First-principles data

formula; symmetry; system; method; remark; result
isolated W adatom at the B-type step (triangular microfacet) on Rh(111); -; -; DFT (PBEsol); the adatom is metastable, as it's lower once it enters or rearranges the surface; step-foot site energy referenced to the terrace -1.137 eV
gaseous MoF5⁻; -; triplet, anion of: molybdenum pentafluoride; r²SCAN-D4//ωB97X-D3(BJ); the singlet is spin-contaminated, so the true gap is probably about twice this; E(singlet) − E(triplet) 0.44 eV
S-for-Al substitution at the CSL interface of RuAl(110) and TiN(111) (Ti-terminated); -; 1.64 nm² of interface per solute atom, surface cell ratio 13:21, relative rotation 11.3°, residual TiN strain 1.7% / -1.2%; DFT (PBEsol); "the same calculation in r2SCAN missed its lab check; an idealized interface, with no sites tried inside the TiN; the conductor would break within itself first"; Rice-Wang embrittlement energy per solute atom, signed negative for embrittlers and positive for cohesion enhancers, solute ending up on the RuAl fracture surface -0.14 eV
Al (aluminium); #225; substitutional V on the Al site at the (111) intrinsic stacking fault; r2SCAN meta-GGA; -; "μ(V) at the nearest site to the fault plane 1.60 μ_B; magnetic moment of the vanadium atom at a site remote from the fault plane 1.63 μ_B"
C1 (CaF2-type) CoSi2 with S substituted on Co sites at the Σ11 (113)[1-10] symmetric tilt grain boundary; -; areal solute density 1/0.94 nm⁻²; DFT (PBEsol); "not checked against measurements; the solute relaxes over 1 Å off that site"; min E_seg vs. substitutional solute in bulk CoSi2 (E_seg < 0: segregation favored) -0.74 eV
amorphous Ga-Zn oxide (Ga:Zn = 1:2); -; "Zn atom (neighbours O at 1.85, 1.94 and 2.09 Å; H at 1.83 Å; nearest metal Zn at 2.69 Å; 1.83 Å from the defect) at an O vacancy holding two H (charge +2; as one H on metal and a hydroxyl; the missing O was bonded to 1 Ga and 3 Zn; nearest metals Ga at 1.9 Å, Zn at 1.9 Å, Zn at 2.1 Å, Zn at 2.8 Å and Zn at 3.3 Å)"; r2SCAN meta-GGA; "such values missed their lab check; a learned potential made the glass"; "⁶⁷Zn NQCC (C_Q) -35.4 MHz; η (EFG) 0.40"
Si (elemental silicon); -; Hf_Si, neutral charge state, relaxed off-site Hf configuration; HSE06 hybrid DFT; from a small supercell, whose images affect the defect strongly; "length of each of the 3 shortest Hf–Si contacts, counting neighbors of Hf and of its unrelaxed position 2.52 Å; Hf–Si bond-stretching force constant k (3 closest Si among the neighbours of Hf and of its original site) 10.6 eV/Å²; d(Hf–Si) for the 4th closest Si atom among the neighbours of Hf and of its initial site 2.81 Å; longitudinal spring constant between hafnium and its 4th nearest silicon atom among the neighbors of its relaxed and initial positions 4.1 eV/Å²"
gas-phase DEA channel AlH2(NCO) + e⁻ → AlH2⁻ + NCO; -; -; CCSD(T)//ωB97X-D3(BJ); not checked against measurements; thermodynamic threshold energy at 0 K 4.25 eV
Si dangling bond (backed by two Si and one O) with B in place of the Si near the interface of Al2O3 on Si(001); -; 0.6 Å from the bottom Al2O3/Si(001) interface (interface 2), on the Si side; HSE06 hybrid DFT; "one site in one model; not checked against measurements"; passivation reaction energy (negative if exothermic) exchanging atoms with α-rhombohedral B and Si (Fermi level at mid-gap of Si) -0.23 eV
ordered inverse spinel dizinc stannate; #91; La_Zn, 4c site, 4-fold coordinated by oxygen, average site–O distance 1.99 Å; r2SCAN meta-GGA; -; "nearest-neighbour La–O distance, charge state +1 2.21 Å; La off-site displacement, q = +1 0.05 Å"
the gas-phase dissociative electron attachment e⁻ + TiCl2(OtBu) → TiCl(OtBu) + Cl⁻; -; -; PBE0-D3(BJ)//ωB97X-D3(BJ); not checked against measurements; thermodynamic threshold energy at 0 K 1.22 eV
TiN; Fm-3m; cleavage on the (210) plane, cut between atomic planes 0.95 Å apart, with Ti and N outermost on both sides; r2SCAN meta-GGA; -; "areal density of broken bonds 30.0 per nm²; elastic stiffness C′_33 (x′_3 along the plane normal) 587 GPa"
RhSi (rhodium monosilicide); #62; Si_i, lowest-energy non-dumbbell interstitial found, in an open site; PBEsol + dilute-defect thermodynamics; not checked against measurements; "effective defect formation energy E_f,eff from the local Arrhenius slope of concentration at 300 °C, stoichiometric compound 3.07 eV; E_f^eff (300 °C, 0.2 at.% excess Rh) 4.59 eV; E_f^eff (300 °C, 0.2 at.% excess Si) 1.57 eV"
Cu(111) with a terrace I coverage of 1.1 nm⁻²; -; etch step *Cu + *I → CuI(g) (the Cu is an adatom, and takes I from the terrace), periodic surface cell, 0.88 nm² in area; r²SCAN+rVV10; -; TS Bader partial charge on the reacting I atom -0.34 e
Ga2O3 in the amorphous phase; -; O atom (bonded to 3 Ga at 1.86 to 2.00 Å), melt-quench model no. 1, without defects; r2SCAN meta-GGA; "such values missed their lab check; a learned potential made the glass"; "C_Q(¹⁷O) 6.34 MHz; η (EFG) 0.31"
heavily molybdenum-doped ZnO (P63mc, 2.78% of the zinc replaced, 1.2×10²¹ dopant atoms/cm³); -; ordered neutral dopants, r2SCAN lattice parameters of the pristine host, site symmetry 3m, spin-orbit coupling neglected; r2SCAN meta-GGA; not checked against measurements; penetration of the Fermi level into the conduction band of the impurity-free host with as many electrons in a uniform positive background 1.691 eV
3C-carborundum; #216; Gd_Si, in the q = -1 charge state; r2SCAN meta-GGA; -; isotropic on-site force constant of Gd 23.4 eV/Å²
substitutional defect Ni_Hf in an unsupported 1T-HfS2 sheet one monolayer thick; -; -; HSE06 hybrid DFT; such sites, shapes and spins missed their lab check; "total spin magnetization for charge state +2 0.0 μ_B; nearest-neighbour Ni–S distance in charge state +2 2.26 Å; Bader charge on Ni (q = +2) 0.74 e; total spin magnetization for charge state +1 1 μ_B; nearest-neighbour Ni–S distance in charge state +1 2.31 Å; Bader charge on Ni (q = +1) 0.83 e"
reactant complex of the gas-phase reaction Hf(MeCp)2(CH3)2 + Si(OH)2(OSiH3)2 → Hf(OSi(OH)(OSiH3)2)(MeCp)(CH3)2 + MeCpH; -; "singlet; second reactant: a molecular model of a geminal silanol; surface modeled: silica; MeCpH: 1-methylcyclopentadiene"; PW6B95-D3(BJ)//ωB97X-D3(BJ); not checked against measurements; enthalpy relative to the separated reactants at 298 K -35.8 kJ mol⁻¹
the aqueous cleavage of the Ga-O bond of Ga(OH)2(H2O)-OZn(OH)(H2O)2 (a cluster model of an oxide of In, Ga, Zn or Sn, such as IGZO or ITO) by F⁻; -; 3 further explicit waters, etchant at 1 mol/L, a path on which the metal first binds the new group; ωB97M-V/SMD//B3LYP-D4; "this method missed its lab check; the metal has fewer neighbors than in many solids, so may react far more easily than its film; the metal may hold too few waters; ωB97M-V's barriers on metals are below measured ones; forms with a further bridge, which can be much lower, were left out"; "gas-phase electronic energy component of the Gibbs free energy of activation at 25 °C -175.0 kJ mol⁻¹; solvation part of ΔG_act (continuum model, T = 25 °C) 124.8 kJ mol⁻¹; ΔZPE term of the free-energy barrier ΔG‡ at 25 °C 13.3 kJ mol⁻¹; ΔH‡_thermal (25 °C, excl. ZPE) -6.2 kJ mol⁻¹; -TΔS term in the Gibbs free energy barrier at 25 °C 70.9 kJ mol⁻¹"
silanol-terminated SiO2(101) in the α-cristobalite structure, α_OH = 4.9 OH/nm² (single silanols only); -; "reaction Hf-O-H* + AlMe3 → Hf-O-AlMe2* + CH4 (next cycle's ligand exchange; following O-H* + HfCl4 → O-HfCl3* + HCl and then O-HfCl3* + H2O → O-HfCl2(OH)* + HCl and then O-HfCl2(OH)* + H2O → O-HfCl(OH)2* + HCl and then O-HfCl(OH)2* + H2O → O-Hf(OH)3* + HCl; the grafted Hf is bonded to one O and one OH of the surface), slab model with a 1.63 nm² lateral cell"; RPBE//r²SCAN+rVV10; r2SCAN+rVV10 missed its lab check on barriers; "E_a from the adsorbed state 0.62 eV; transition-state energy relative to the separated reactants 0.14 eV; reverse barrier height with respect to the products in their adsorbed state 1.60 eV; overall barrier height, largest energy difference between any state and a later, higher one, counting desorption 0.70 eV"
non-crystalline In–Ga–Zn oxide with [In]:[Ga]:[Zn] = 2:1:1; -; O atom (bonded to 2 In, 1 Ga and 1 Zn at 1.85 to 2.38 Å), melt-quench model no. 1, without defects; r²SCAN with semicore states; "such values missed their lab check; a learned potential made the glass"; C_Q(¹⁷O) 3.24 MHz
zinc-blende BP; F-43m; interstitial As, with the pure elements as reservoirs; rev-vdW-DF2 with HSE06 band edges; "a lower state may be missing; not converged with the cell's size; not checked against measurements"; "defect formation energy at mid-gap 9.09 eV; q minimizing the formation energy E_f(q) at E_F = E_g/2 above the VBM 0.00 e"
Ni(PF3)4(g) + 2 SiH3CH3(g) → NiSi2(s) + 4 PF3(g) + 2 H2(g) + 2 CH4(g); -; -; r²SCAN+rVV10//rev-vdW-DF2; this method missed its lab check, putting depositions too far uphill; "reaction energy from total electronic energies 0.70 eV; Δ_rG at 200 °C, p_i = 1 bar for every gas -2.66 eV; Δ_rG at 300 °C, p_i = 1 bar for every gas -3.31 eV; Δ_rG at 400 °C, p_i = 1 bar for every gas -3.95 eV"